With DFT-PBEsol, we obtain for the (100) AlB2N3 surface in I-4m2 (film 8.1 angstroms in thickness) a conduction band minimum below the vacuum level of 3.95 eV.
Calculations on a substitutional carbon impurity at the nitrogen site (C_{N}) (next to 1 Al and 3 In) in InAlN2 in P3m1 (with 5.56% carbon) with PW91 (remark: doubtful: the moment doesn't fit the electron count, so bands are partly filled on this k-mesh) yield a theoretical largest eigenvalue gap in the neighborhood of the Fermi level of 0.647 eV and a theoretical occupied-unoccupied gap of 0.000 eV. Experimentally, Al0.5In0.5N (alloy, wurtzite, P63mc) has an optical gap of 2.56 eV (film, sputtered on sapphire, degenerate n-type 10^20-10^21 cm-3, Burstein-Moss shifted).
Calculations on a neutral interstitial oxygen atom (O_{i}) in C11b FeAl2 (27-atom supercell) with DFT-PBEsol yield a max. displacement of host atoms of 0.300 angstrom.
With DFT-PBE, we obtain for a slab cut parallel to the (110) plane of Rh (roughly 8 Å in thickness, outermost Rh sites occupied by Cu) a density of states N(E) averaged over approximately EF ± 0.2 eV of 1.401 states/eV per atom.
Calculations on a neutral P vacancy in Ga3P2Sb in I-4m2 (30-atom cell, from the pure elements) with DFT (LDA) (remark: doubtful: it includes the strain energy of another functional's geometry) yield a defect formation energy of 3.28 eV.
Calculations on the (10-10) Mg2Pb surface in P-3m1 (film 8.8 angstroms in thickness) with DFT-PBEsol yield a surface formation energy of 0.64 J m-2.
Calculations on the (0001) ilmenite-type ZnSnO3 surface (film 14.0 angstroms in thickness) with DFT-PBEsol yield a surface formation energy of 0.45 J m-2.
Calculations on the (11-20) 1H-CaAlSi surface in P-6m2 (film 16.8 angstroms in thickness) with DFT-PBEsol (remark: doubtful: it includes the strain energy of another functional's geometry) yield a surface formation energy of 1.12 J m-2.
Calculations on Ga substituting for Zn (site 2 of 3) in MgZn3O4 in P3m1 (under -2% of biaxial strain in the (0001) plane, 1 in 12) with PET-OMat-S+D3(BJ) (machine-learned potential) yield a substitution energy E_sub of -0.07 eV.
With PET-OMat-S (machine-learned potential), we obtain for the (311) surface of antifluorite Mg2Ge in Fm-3m (13.4 Å film) a surface formation energy of 1.04 J m-2.
Calculations on the (111) Mg3P2 surface in Pn-3m (film 7.0 angstroms in thickness) with PBE0@PBE yield an ionization potential (IP) of 4.99 eV.
Calculations on MoSeTe in R3m with PBE+D3(BJ) yield a bulk modulus B of 54 GPa.